First-principles data

We ran optB88-vdW//rev-vdW-DF2 on ligand dissociation Sc(CH3C(O)CHC(CH2)O)* → Sc* + CH3C(O)CHC(CH2)O* on the mixed Al/Sc-terminated (111) face of Al3Sc (remark: the same calculation in rev-vdW-DF2 missed its lab check; the saddle has no imaginary mode on a rigid slab; DFT didn't follow the whole path) and found that its forward barrier Ea,fwd, referenced to the adsorbed reactant is 1.89 eV.
We ran optB88-vdW//rev-vdW-DF2 on the reaction CH3C(O)O* → CH2C(O)O* + H* on Ir(111) (remark: the same calculation in rev-vdW-DF2 missed its lab check) and found that its forward barrier Ea,fwd, referenced to the adsorbed reactant is 1.42 eV.
When cyclo[CCHCHCHCH]* → cyclo[CCCHCHCH]* + H* on Al/Ni-terminated NiAl(110) is calculated with RPBE//rev-vdW-DF2, the forward barrier Ea,fwd, referenced to the adsorbed reactant is 0.66 eV.
We ran rev-vdW-DF2 on the reaction Cu(dmap)2* → Cu(CH3N(CH3)CH2CH(CH2)O)(dmap)* + H* on Al-terminated θ-CuAl2(001) precovered with 5.5 CH3 per nm² (1.83 nm² cell, dmap: 1-dimethylamino-2-propoxide) (remark: this method missed its lab check on clean surfaces' barriers; the surface itself rearranges; the layer rearranges into a higher form than its reference, and a lower one may exist) and found that its forward barrier Ea,fwd, referenced to the adsorbed reactant is 1.66 eV and its saddle-point energy with respect to the gaseous reactant is -1.97 eV.
When the reaction iPr-amd* → CH3CH(CH3)NC(CH3)NC(CH3)CH3* + H* on Co/Si-terminated CoSi(100) (iPr-amd: N,N'-diisopropylacetamidinate) is calculated with RPBE//rev-vdW-DF2, the forward barrier Ea,fwd, referenced to the adsorbed reactant is 1.09 eV.
When the surface step HF(ads) → F(ads) + H(ads) on C54-phase TiSi2(111) with Si termination is calculated with r2SCAN+rVV10//rev-vdW-DF2 (remark: the same calculation in rev-vdW-DF2 missed its lab check), the forward barrier Ea,fwd, referenced to the adsorbed reactant is 0.28 eV and the saddle-point energy with respect to the gaseous reactant is 0.05 eV.
When the reaction Ti(cyclo[CCHCHCHCHCH])(C6H6)* → Ti(C6H6)* + cyclo[CCHCHCHCHCH]* on Al-terminated γ-TiAl(110) is calculated with optB88-vdW//rev-vdW-DF2 (remark: the same calculation in rev-vdW-DF2 missed its lab check; the program warned about an electronic state), the forward barrier Ea,fwd, referenced to the adsorbed reactant is 0.16 eV.
When Al(CH3CH(CH2)CH3)3Cl* → Al(CH3CH(CH2)CH3)3* + Cl* on the Al-terminated RuAl(100) surface is calculated with optB88-vdW//rev-vdW-DF2 (remark: the same calculation in rev-vdW-DF2 missed its lab check), the forward barrier Ea,fwd, referenced to the adsorbed reactant is 0.84 eV.